DFT results

Within r²SCAN, tetragonal RuPtAl2 (P4/mmm, no. 123) is found to have a N(EF) with SOC of 0.20 per eV per atom and a cohesive energy including spin-orbit coupling of 5.57 eV per atom.
tetragonal MnPd5S (P4/mmm, no. 123) was studied in r²SCAN, where its EFG tensor eigenvalue Vzz for Mn equals -0.16 ×10²¹ V/m², its EFG asymmetry (Mn) equals 0.00, its magnitude of the Mn quadrupole coupling constant equals 1.28 MHz, its highest nuclear quadrupole resonance frequency of manganese equals 0.385 MHz, its EFG tensor eigenvalue Vzz for S equals 0.67 ×10²¹ V/m² and its EFG asymmetry (S) equals 0.00.
monoclinic AgCo2GaF8 (C2/m, no. 12) was studied in r2SCAN+U, where its net magnetic moment μ equals 0.00 Bohr magnetons per atom.
Within r2SCAN+U+rVV10, CsTl2CrCl6 (P21/c) is found to have an on-site magnetic moment m_Cr of 2.74 Bohr magnetons.
Within r2SCAN+rVV10, trigonal TlCaAsCl6 (P312, no. 149) is found to have an As–Cl nearest-neighbor distance of 2.51 Å, a Ca–Cl nearest-neighbor distance of 2.72 Å and a Tl–Cl nearest-neighbor distance of 3.14 Å.
AgInGa2Br8 (P-3) was studied in r2SCAN+rVV10, where its DOS effective mass md* of the conduction band equals 0.42 m_e, its conduction-band effective DOS at 300 K equals 6.7e+18 per cm³, its ΔE to next CB equals 0.75 eV, its hole eff. mass equals 3.5 m_e, its m*_DOS,h equals 6.8 m_e and its effective density of states for holes at T = 300 K equals 4.4e+20 per cm³.
hexagonal Zr6MnSi2 (P-62m, no. 189) was studied in r²SCAN (remark: metallic, and in good metals electrons carry most of the heat), where its K/μ equals 2.01, its speed of longitudinal sound waves equals 5.47 km/s, its S-wave velocity VS equals 3.00 km/s, its mean sound speed equals 3.34 km/s, its Debye characteristic temperature equals 368 K and its minimum phonon thermal conductivity equals 0.87 W/m·K.
Within r²SCAN, CaLa3Co8P8 (P4/mmm) is found to have an E_f of -0.97 eV per atom.